Computed values

PBEsol on r²SCAN geometries predicts that Cd diffusion via vacancies in AlIr (No. 221) (substituting for Ir, as a complex with a vacant Ir site) (remark: the same calculation in r2SCAN missed its lab check; an upper bound) has a diffusion activation energy at constant vacancy concentration of 4.54 eV.

optB86b-vdW on r²SCAN geometries gives Fe diffusion via vacancies in Ni₂Si (No. 62) (Ni-substitutional, in a pair with V_Ni, axes chosen so that c > a > b) (remark: the same calculation in r2SCAN missed its lab check) a diffusion activation energy at constant vacancy concentration of 1.24 eV.

RPBE on r²SCAN geometries gives Mn diffusion via vacancies in ZrC (No. 225) (substituting for C, as a complex with a vacant C site) (remark: the same calculation in r2SCAN missed its lab check; a lower path may be missing) a diffusion activation energy at constant vacancy concentration of 1.64 eV.

RPBE on r²SCAN geometries gives Os migration by the vacancy mechanism in PtAl2 (Fm-3m) (on Al's site, paired with a vacancy of Al) (remark: the same calculation in r2SCAN missed its lab check) a diffusion activation energy at constant vacancy concentration of 1.46 eV.

DFT-r2SCAN gives Li diffusion via vacancies in AlV₂C (No. 194) (substituting for Al, as a complex with a vacant Al site) (remark: this method missed its lab check) a diffusion activation energy at constant vacancy concentration of 1.01 eV.

DFT-r2SCAN predicts that Os diffusion via vacancies in TiSi₂ (No. 63) (on the Ti site, paired with a V_Ti, axes a < c < b) (remark: this method missed its lab check; an upper bound) has a diffusion activation energy at constant vacancy concentration of 4.14 eV.

optB86b-vdW on r²SCAN geometries predicts that Mo migration by the vacancy mechanism in HfC (Fm-3m) (on Hf's site, paired with a vacancy of Hf) (remark: the same calculation in r2SCAN missed its lab check; a lower path may be missing) has a diffusion activation energy at constant vacancy concentration of 4.98 eV.

optB86b-vdW on r²SCAN geometries gives Sn diffusion via vacancies in TiB₂ (No. 191) (substituting for Ti, as a complex with a vacant Ti site) (remark: the same calculation in r2SCAN missed its lab check; may not be converged with the cell's size; an upper bound) a diffusion activation energy at constant vacancy concentration of 5.09 eV.

PBEsol on r²SCAN geometries predicts that Mn diffusion via vacancies in Nb₂N (No. 162) (substituting for Nb, as a complex with a vacant Nb site) (remark: the same calculation in r2SCAN missed its lab check) has a diffusion activation energy at constant vacancy concentration of 2.34 eV.

PBEsol on r²SCAN geometries gives Ga migration by the vacancy mechanism in MoP (P-6m2) (on Mo's site, paired with a vacancy of Mo) (remark: the same calculation in r2SCAN missed its lab check; a structure wasn't relaxed in its final electronic state) a diffusion activation energy at constant vacancy concentration of 3.39 eV.

RPBE on r²SCAN geometries gives Hf diffusion via vacancies in Al₃Ni₂ (No. 164) (substituting for Al, as a complex with a vacant Al site) (remark: the same calculation in r2SCAN missed its lab check; an upper bound) a diffusion activation energy at constant vacancy concentration of 0.50 eV.

RPBE on r²SCAN geometries gives Ti diffusion via vacancies in NbC (No. 225) (substituting for Nb, as a complex with a vacant Nb site) (remark: the same calculation in r2SCAN missed its lab check; the ideal crystal is unstable in this method) a diffusion activation energy at constant vacancy concentration of 4.88 eV.

DFT-r2SCAN predicts that Cd migration by the vacancy mechanism in WC (P-6m2) (on C's site, paired with a vacancy of C) (remark: this method missed its lab check; an upper bound) has a diffusion activation energy at constant vacancy concentration of 2.69 eV.

optB86b-vdW on r²SCAN geometries gives Sb diffusion via vacancies in ZrN (No. 225) (substituting for N, as a complex with a vacant N site) (remark: the same calculation in r2SCAN missed its lab check) a diffusion activation energy at constant vacancy concentration of 2.99 eV.